RuO4* → RuO3* + O* on Ru(0001) precovered with 5.9 CH3/nm², slab area 1.02 × 10⁻¹⁴ cm² per cell by r²SCAN+rVV10//rev-vdW-DF2 (remark: the same calculation in rev-vdW-DF2 missed its lab check on clean surfaces' barriers; any barrier to entering the layer is left out) → transition-state level on the energy profile, with the gas-phase reactant as zero -4.30 eV